According to r2SCAN meta-GGA, Cu10Al3 (P63/m) has a mean atoms-in-molecules (AIM) charge on Cu of -0.49 e and a mean atoms-in-molecules (AIM) charge on Al of 1.65 e. At the r2SCAN meta-GGA level, Ni2Zn3Sn2 (P6_3/mmc) shows a width of the photon-energy range with hyperbolic dispersion of 0.00 eV and a mean imaginary part of the interband dielectric function from 800 to 2500 nm of 24. At the r2SCAN meta-GGA level, Tm15S22 (C2/m) shows an intensity reflection coefficient at 450 nm of 23 %, an intensity reflection coefficient at 550 nm of 21 %, an intensity reflection coefficient at 633 nm of 19 % and an intensity reflection coefficient at 650 nm of 19 %. According to r2SCAN meta-GGA, HfFeIr (Imma) has a DOS at EF with SOC of 0.59 per eV per atom and a cohesive energy with SOC of 6.34 eV per atom.